We ran PET-OMat-S (machine-learned potential) on Y3Au2Ge4 (C2/m) and found that its average volume per atom is 22 Å3/atom.

When the (10-10) face of MgLaAg2 (P6_3/mmc) (8.3 Å film) is calculated with PBEsol, the workfunction is 3.2 eV.

We ran rev-vdW-DF2 on In2Se2S3 (C2/m) and found that its harmonic average of the effective mass of holes over crystal directions is 0.354 m₀.

When the (10-11) face of YTi6Sn4 (R-3m) (9.6 Å film) is calculated with HSE06, the workfunction is 3.8 eV.

We ran PBEsol+D3 on the (100) surface of MgHg2Zn2Te5 (I-4m2) (4.5 Å film) and found that its VBM depth below vacuum is 5.2 eV.

When a sheet of ZrPt4S5Se5 (Cm) (1 layer) is calculated with SCAN+rVV10 (remark: doubtful), the CBM depth below vacuum is 4.8 eV.

We ran r²SCAN on CoNi2Ga6 (P-3m1) and found that its lattice parameter a is 3.992 angstrom and its cell length c is 9.639 angstrom.

When a neutral Nb-on-Li antisite (site 1 of 3) in Li5NbO5 (C2/c) (44-atom cell) is calculated with HSE06, the computed max. energy gap near EF is 2.590 eV, the computed highest occupied to lowest unoccupied eigenvalue gap is 1.364 eV, the net μ_spin per cell is 2 μ_B and the maximum spin magnetic moment on a single atom is 0.816 μ_B.